DFT results

formula & space group & system & method & remark & result \\
\hline
ScTaN2 & P63/mmc & (0001) surface & DFT (PBE) & - & workfunction 3.34 eV \\
BaAs4O7 & P6/mmm & - & optB86b-vdW & - & enthalpy of formation -1.39 eV atom⁻¹ \\
solid solution of 40 mol% SnS in SnSe, Li-doped at a level of 10^18.6 cm⁻³, after growth at 700 °C with anion share 0.9 & - & - & VASP (PBEsol with hybrid band edges) & - & log10 of the hole concentration in cm⁻³ 19.70; acceptor ionization energy E_A 0.00108 eV; log10 of the solid solubility limit in atoms/cm³ 20.23; chemical-potential supersaturation -0.446 eV \\
Sn₂TeO₇(100) surface & C222₁ & - & band alignment in G0W0 (on r2SCAN's bands) & - & IP (G0W0) 11.65 eV; depth of the G0W0 conduction band minimum below the vacuum level at the most stable surface 8.78 eV \\
RbY(SO₄)₂ & P3̄m1 & - & r2SCAN meta-GGA & - & enthalpy of formation -2.25 eV atom⁻¹ \\
SbO(AsO₄) & C2/c & - & r2SCAN+rVV10 & - & enthalpy of formation -1.43 eV atom⁻¹ \\
USiAs & P21/m & (001) surface & RPBE & - & RPBE-calculated hydrogen adsorption energy ΔE_H* 0.41 eV; RPBE E_ad(CO) -0.48 eV; ΔE(*H) − ΔE(*CO) (GGA-RPBE) 0.89 eV \\
RaBa3O4 & I-43m & - & HSE06 hybrid DFT & - & theoretical smallest valence-to-conduction band separation at the same k-point 3.24 eV \\
LiBaGe₂ & Pnma & - & DFT (PBE) & - & enthalpy of formation -0.55 eV atom⁻¹ \\
solid solution of 38 mol% AlAs in GaAs, Zn-doped at a level of 10^20.5 cm⁻³, after growth at 900 °C with anion share 0.7 & - & - & our DFT code (r2SCAN) & - & log10 of the hole concentration in cm⁻³ 20.50; acceptor ionization energy E_A 0.0457 eV; chemical-potential supersaturation -0.0434 eV \\
RaNi₁₂B₆(101̄1) surface & R3̄m & treated as non-magnetic & r2SCAN meta-GGA & - & E_surf 1.84 J m-2 \\
WTe₂(0001) surface & P6₃/mmc & - & HSE06, with the vacuum from r2SCAN+rVV10 & - & ionisation potential at the HSE06 level 4.70 eV; electron affinity χ of the lowest-energy surface calculated with HSE06 3.72 eV \\
ThAu2 & P6/mmm & (11-22) surface & r2SCAN meta-GGA & - & workfunction 3.45 eV \\
threefold vacancy beside Nb and Mg in HfO2 at Δμ(O) = −2 eV & - & - & VASP (PBEsol, Makov-Payne) & Fermi level 2 eV below the conduction edge & formation energy (E_form) 2.15 eV \\
GaAs:Be ([Be] = 10^20.4 cm⁻³, growth temperature 900 °C, anion share 0.8) & - & - & VASP (PBEsol with hybrid band edges) & in holes, at the solubility limit & common logarithm of the doping limit per cubic centimetre 20.16 \\
configuration 775575 of 4 O and 1 H on Si(001) & - & - & r2SCAN meta-GGA & - & energy relative to the starting structure -0.21 eV \\
doped GaAs layer (d = 1 µm, N = 1·10¹⁵ cm⁻³) & - & - & PBE phonon scattering with HSE06-matched bands in an energy-diffusion equation & - & drift velocity of electrons at breakdown 0.512 10⁷ cm/s \\
K₂AsF₅ & Cmcm & - & r2SCAN meta-GGA & - & incompressibility 30 GPa \\
ThVN₃ & R3c & - & r2SCAN meta-GGA & - & enthalpy of formation -1.49 eV atom⁻¹ \\
Li₃TaO₄ & I4̄3m & - & r2SCAN meta-GGA & - & energy gain on self-trapping of an excess electron 0.69 eV; depth of the electron polaron state below the conduction band minimum 2.03 eV; Ta-centered electron polaron level depth 2.03 eV \\
10^20.4 cm⁻³ Mg-doped CuGaO₂ from growth at 1100 °C, Cu share 1 and anion share 0.75 & - & - & our DFT code (r2SCAN) & a lower limit & log10 of the solid solubility limit in atoms/cm³ 21.50 \\
RbBa₃(N₃)Te₃ & P2₁/c & - & HSE06 hybrid DFT & - & theoretical smallest valence-to-conduction band separation at the same k-point 2.48 eV \\
NV⁻ center in 3C-SiC with Sn at a back site under (−2, +2, 0)% strain & - & - & VASP (PBE) & - & longitudinal zero-field splitting 1479 MHz; E (ZFS) 106 MHz \\
Ga-doped Si (10^20 cm⁻³) grown at 650 °C & - & - & our DFT code (r2SCAN) & - & log10 of the hole concentration in cm⁻³ 20.00; log10 of the solid solubility limit in atoms/cm³ 19.54; chemical-potential supersaturation 0.178 eV \\
LiB & P6₃/mmc & - & DFT (PBE) & - & enthalpy of formation -0.17 eV atom⁻¹ \\
Si doped with B at 1×10¹⁷ cm⁻³ under +0.165% strain & - & - & VASP (PBEsol) & - & impurity ionization energy 38.0 meV; ⟨r²⟩^(1/2) 2.90 nm; dopant freeze-out temperature 145 K \\
CsPt₂Ge₂ & I4/mmm & - & DFT (PBE) & - & mean atomic volume 28.2 A^3/atom \\
Sc₄Rh₇Ge₆ & Im3̄m & - & r2SCAN meta-GGA & - & total magnetic moment per atom 0.00 μB per atom \\
KMgH₂F(100) surface & P4/mmm & - & r2SCAN+rVV10 & - & E_surf 0.56 J m-2 \\
Ir₃Ru/Ru(0001) under −1.2% strain at 160 °C and 10000 Pa & - & - & RPBE & - & lowest swap energy with the first subsurface layer 0.27 eV; E_act for O + H 1.08 eV \\
4H-SiC, doped with 10^17 cm⁻³ Al, grown at 1425 °C with anion share 0.8 & - & - & VASP (PBEsol with hybrid band edges) & - & log10 of the hole concentration in cm⁻³ 15.26; log10 of the solid solubility limit in atoms/cm³ 19.04; chemical-potential supersaturation -1.26 eV \\
Os₃Sn/Os(0001) (T = 160 °C, p = 10000 Pa) & - & - & our DFT code (PBE) & - & barrier to reaction between OH and H 0.83 eV \\